Calculated properties

Formula; Space group; Case; Method; Result
BaNiSe3; P63/mmc; -; HSEsol; calculated band gap 0.0 eV
TiSnS2Se2; P-3m1, #164; under an applied pressure of 6 GPa; HSE06+D3(BJ); lowest optical phonon at the zone centre (negative if imaginary) 53.62 cm⁻¹
InSnSb; P3m1, #156; +1.5% uniaxial deformation along [0001], cell otherwise fixed; rev-vdW-DF2; "density of states within about 0.2 eV of the Fermi level 0.406 states/eV per atom; mean Fermi velocity 8.256 10⁵ m/s; energy relative to the unstrained cell 1.032 meV/atom; uniaxial stress, positive in tension 0.668 GPa"
SrNi2Cu3; P6/mmm, #191; in the unit cell of SrNi2Zn3; WC; "density of states within about 0.2 eV of the Fermi level 0.682 states/eV per atom; largest spin moment on one atom 0.000 μB"